Simulation summary

1. As2Te2Se (space group R-3m): G₀W₀@r2SCAN, before the exciton calculated Eg (G0W0, no excitonic correction) 0.62 eV
2. Rb2BaCl6 (space group P-1): G₀W₀@r2SCAN, before the exciton calculated Eg (G0W0, no excitonic correction) 5.33 eV
3. YAsO3 (space group R3m): G₀W₀@r2SCAN, before the exciton calculated Eg (G0W0, no excitonic correction) 6.63 eV
4. Sr4ZnO5 (space group I4): G₀W₀@r2SCAN, before the exciton calculated Eg (G0W0, no excitonic correction) 4.65 eV
5. CdSiAsP (space group I2_12_12_1): G₀W₀@r2SCAN, before the exciton calculated Eg (G0W0, no excitonic correction) 1.95 eV
6. Tm3Cu3Sb4 (space group I-43d): G₀W₀@r2SCAN, before the exciton (remark: 4f levels left out) calculated Eg (G0W0, no excitonic correction) 0.79 eV
7. MgZnTi2O6 (space group R3): G₀W₀@r2SCAN, before the exciton calculated Eg (G0W0, no excitonic correction) 5.42 eV
8. CaSnO3 (space group Pnma): G₀W₀@r2SCAN, before the exciton calculated Eg (G0W0, no excitonic correction) 4.78 eV
9. Rb2Sn3O7 (space group P-1): G₀W₀@r2SCAN, before the exciton calculated Eg (G0W0, no excitonic correction) 4.70 eV
10. Sc2(SeO3)3 (space group P6_3/m): G₀W₀@r2SCAN, before the exciton calculated Eg (G0W0, no excitonic correction) 7.11 eV
11. La3YO6 (space group R-3): G₀W₀@r2SCAN, before the exciton calculated Eg (G0W0, no excitonic correction) 6.13 eV
12. kesterite Ag2ZnSnTe4: G₀W₀@r2SCAN, before the exciton calculated Eg (G0W0, no excitonic correction) 0.87 eV